Simulation summary

Q: What does PBE+D3(BJ) give for orthorhombic AlCuF$_4$ (Cmmm) (at 2 GPa)?
A: The lowest Γ-point phonon frequency excluding acoustic modes (imaginary reported as negative) is -51.67 cm⁻¹.

Q: What does GGA-PBE give for trigonal La$_2$LuO$_6$Y (P3m1) (P3m1 order with 20% unlike pairs)?
A: The unit-cell parameter a is 3.794 Å, the unit-cell edge length c is 11.94 Å, the density ρ is 7.114 g/cm^3 and the mean NN distance is 2.337 Å.

Task: estimate the GGA-PBEsol result for ilmenite magnesium metastannate.
Answer: lowest Γ-point phonon frequency excluding acoustic modes (imaginary reported as negative) 153.3 cm⁻¹, mean clamped-ion dielectric constant 3.869, static refractive index n(0) averaged over directions 1.967 and extraordinary minus ordinary refractive index -0.093

Task: estimate the GGA-PBE result for tetragonal I$_6$PbSnTl$_2$ (P4/m) (on the lattice of Cs2SnPbI6).
Answer: mean NN distance 3.355 Å and average distance from the Tl site to its 8 nearest neighbors 4.127 Å

Task: estimate the r2SCAN+D3(BJ) result for CdSSe4 (Pmn21).
Answer: hole effective mass m$_h$* harmonically averaged over directions 0.537 m0

Q: What does PET-OMAD-S (machine-learned potential) give for trigonal ordered Ga$_{0.5}$Al$_{0.5}$N (P3m1) (+1% biaxial strain in the (0001) plane)?
A: The atomic volume is 11 Å³/atom.

Q: What does GGA-PBEsol give for tetragonal Ag$_2$AlCu (P4/mmm) (at 4 GPa)?
A: The electronic density of states near the Fermi level (within about 0.2 eV) is 0.281 states/eV per atom and the average v$_F$ is 11.08 10⁵ m/s.

Task: estimate the r²SCAN result for hexagonal N$_2$TiW (P-6m2) (on the lattice of HfWN2).
Answer: calculated bandgap 0.0 eV